Computed values

Formula, System, Functional, Remark, "m_loc(Ag), q = -1, PAW-sphere projection [μ_B]", "m_loc(Ag), q = -2, PAW-sphere projection [μ_B]"
rhombohedral barium titanate, substitutional Ag on the Ti site, r2SCAN, the spin is unsure, 0.73, 0.46